First-principles data

r2SCAN+rVV10 gives an O interstitial in 1T-HfS<sub>2</sub> (P-3m1) a Q<sub>Bader</sub>(O), q = 0 of -1.21 e and a Q<sub>Bader</sub>(O), q = -2 of -1.17 e.
r2SCAN+rVV10//rev-vdW-DF2 gives AlH<sub>3</sub>Cl(ads) → AlH<sub>3</sub>(ads) + Cl(ads) on the W(110) surface (remark: the same calculation in rev-vdW-DF2 missed its lab check) an E<sub>TS</sub> − E<sub>IS</sub>, with the adsorbed reactant as initial state of 0.53 eV.